{"formula": "SnAg2Au9", "sg": "No. 123", "case": "neutral tin-on-silver antisite, 24 atoms per supercell, pure elements as reference", "xc": "HSE06", "remark": "doubtful: it includes the strain energy of another functional's geometry", "formation energy [eV]": 0.05}
{"formula": "AgW7", "sg": "No. 65", "xc": "r2SCAN-L", "remark": "doubtful: it includes the strain energy of another functional's geometry", "formation energy from the elements [eV atom⁻¹]": 0.17}
{"formula": "Tl2FrCl3", "sg": "No. 139", "case": "neutral francium vacancy defect, 30 atoms per supercell, pure elements as reference", "xc": "r2SCAN+rVV10", "formation energy [eV]": 4.77}
{"formula": "Zr3RhGa5", "sg": "P31m", "case": "neutral Zr vacancy, 27-atom cell", "xc": "r2SCAN", "electronic density of states near the Fermi level (within about 0.4 eV) [states/eV per atom]": 0.326}
{"formula": "MgYCu2", "sg": "Fm-3m", "case": "(110) surface, 7.0 Å film", "xc": "MGGAC", "vacuum work function [eV]": 3.23}
{"formula": "SrTeO4", "sg": "Pbcn", "xc": "HSE06", "formation energy from the elements [eV atom⁻¹]": -1.82}
{"formula": "MnCaBaTe3", "sg": "No. 63", "xc": "PBEsol+DMFT", "remark": "not the ground state", "largest persistent d-electron local moment in the paramagnet [μB]": 4.790, "maximum instantaneous local moment of a d shell [μB]": 4.813}
{"formula": "BiCuBa(110) slab", "sg": "No. 109", "case": "thickness t = 10.0 Å", "xc": "r2SCAN", "E_vac − E_VBM [eV]": 3.49}